First-principles data

Al₃MnTiHf₂ (space group No. 183), uniaxially strained by -2% along [11-20]; DFT-PBEsol; DOS within ~0.2 eV of EF 0.742 states/eV per atom; spin polarization near EF 30.19 %; highest spin moment of any atom 1.555 Bohr magnetons; energy relative to the unstrained structure 4.065 meV/atom; stress along the uniaxial loading direction (positive for tension) -4.038 GPa
SiSn (space group P63mc), at 4 GPa; GFN1-xTB (tight binding); atomic volume 26.0 Å³ per atom
AsTaO₄ (space group No. 36); DFT-PBEsol (remark: without LO-TO splitting); highest Γ-point phonon frequency 905 1/cm
MoW₂GeC₄ (space group No. 156), -0.5% (11-20) biaxial strain; AM05; DOS within ~0.2 eV of EF 0.527 states/eV per atom
HfSe₂ (space group No. 29); MACE-MPA-0 (machine-learned potential); E_form -1.12 eV per atom
TlMoOCl₄ (space group No. 5); optPBE-vdW; highest spin moment of any atom 0.792 Bohr magnetons
PtSnTi₂S₈ (space group No. 156); DFT-r2SCAN (remark: doubtful: it includes the strain energy of another functional's geometry); E_form -0.97 eV per atom
Y₄Te₃ (space group No. 166); PET-OMAD-S (machine-learned potential); lowest zone-center optical phonon frequency (negative if imaginary) 55.90 1/cm